r2SCAN run on Mo5Cu3Ni2 (Cm), at 10 GPa finished: calculated band-gap energy = 0.00 eV